Compound	Space group	Case	observed	Functional	Remark	Result
YHfF7	P21, No. 4	-	-	r2SCAN	-	net magnetic moment μ 0.00 μB/atom
thallium magnesium trifluoride	R-3m, No. 166	-	-	r2SCAN	-	net magnetic moment μ 0.00 μB/atom
CsTh2P3(0001) surface	P-3m1, No. 164	-	-	r²SCAN+rVV10	-	E_vac − E_VBM 1.69 eV
AgIrO3	Pmma, No. 51	-	-	r²SCANh	-	largest atomic magnetic moment 0.70 Bohr magnetons; saturation magnetization 0.00 T; FM stabilisation energy against the most favourable competing order -208 meV per magnetic atom
PdAlF5	C2/c	-	-	HSE06	-	theoretical minimum direct band gap 3.87 eV
CsThSnP3	Cmcm, No. 63	non-spin-polarized	-	r2SCAN	-	theoretical band gap Eg 0.00 eV
Ta4Re4C	P4/mmm	-	-	r2SCAN	-	bulk modulus 305 GPa
NaSbN2	R-3m, No. 166	-	-	r²SCAN+rVV10	-	net magnetic moment μ 0.00 μB/atom
Hf2Ru(10-10) surface	P-3m1, No. 164	-	-	PBEsol	perhaps lowered by a distortion	surface formation energy 1.86 J m-2
L12 zirconium trialuminide	-	-	ZrAl3 (tetragonal, I4/mmm): density 4.1 g/cm³	r2SCAN	-	mass density 4.19 g cm⁻³; decomposition energy (negative if stable) 24 meV atom⁻¹; cohesion energy 4.62 eV per atom; density of states at the Fermi level 0.42 per eV per atom
1T-cobalt diselenide(0001) surface	-	non-spin-polarized	-	r²SCAN+rVV10	-	surface formation energy 0.36 J m-2
Be4BO4N	R3m, No. 160	-	-	HSEsol	-	theoretical band gap Eg 8.32 eV
Hf3Co4Sb3	P3m1, No. 156	-	-	r2SCAN	-	bulk modulus 155 GPa
Sr2Sn	P-62m, No. 189	-	-	r²SCAN+rVV10	-	theoretical band gap Eg 0.00 eV
Zr4As2O13	C2	-	-	r2SCAN	-	mean atomic volume 14.4 Å³/atom
In7AlAs8(20-23) surface	P3m1, No. 156	-	-	r²SCAN+rVV10	-	surface formation energy 0.79 J m-2
CoNi2	Cmcm, No. 63	-	-	r2SCAN	-	shear elastic modulus 89 GPa; Young's modulus (Y) 235 GPa
Eu2MoO6	C2/c, No. 15	-	-	r2SCAN	-	mean atomic volume 13.4 Å³/atom
In2SeS	P3m1	-	-	r2SCAN	-	high-frequency dielectric constant ε∞ (r2SCAN) 6.38
Ba2Mg2Zn2B3As4N3	P-1, No. 2	-	-	HSE06	-	theoretical band gap Eg 0.97 eV
Mn2Co5Ir13	P3m1, No. 156	-	-	r2SCAN	-	bulk modulus 277 GPa
Fe3Al3Si2	P-1	(10-1) surface	-	RPBE	-	RPBE molecular adsorption energy of NH3 -0.83 eV
Fe10CoZn	P4/mmm	-	-	r2SCAN	-	net magnetic moment μ 2.36 μB/atom
Sr2GeO4	Fd-3m	-	-	r2SCAN	-	theoretical band gap Eg 1.94 eV